First-principles data

[HSE06] Rh2Sn [Pnma], (001) surface, 16.0 Å film: DOS within ~0.2 eV of EF = 0.569 states/eV per atom
[PET-OMAD-S (machine-learned potential)] In5Nb2 [P4/mbm, tetragonal], (100) surface, film thickness 15.0 Å: surface formation energy = 1.39 J/m^2